W at the Ir(111)/TaN(0001) coincidence interface with N-terminated WC-type TaN (most energetically favourable site, 1 impurity atom per 1.02 nm², cell matching 16:13, misorientation 13.9°, strain on TaN 2.7%/2.7%) was studied in DFT (r2SCAN) (remark: an idealized interface, with no sites tried inside the TaN), where its shortest W-N distance from the solute equals 1.94 Å, its shortest W-Ir distance from the solute equals 2.53 Å, its Bader charge of the W solute equals 1.60 e, its Hirshfeld magnetic moment of the W solute equals 0.00 μB and its Voronoi volume of the W solute equals 14.9 Å³.